We ran hybrid DFT (HSE06) on V_As near the interface of coherently strained In0.5Al0.5As on In0.5Ga0.5As(001) (3.7 Å into the In0.5Ga0.5As from interface 1, at a site bonded to 2 Ga + 2 In) (remark: one site in one model; one charge is only metastable; this method missed its lab check; includes rebonding) and found that its vertical transition level relative to the valence band maximum of In0.5Ga0.5As, q = +2 → +1 is 0.12 eV, its lattice relaxation energy following the vertical +2 → +1 transition is 0.70 eV and its mass-weighted displacement ΔQ between charge states +2 and +1 is 8.1 amu^½ Å.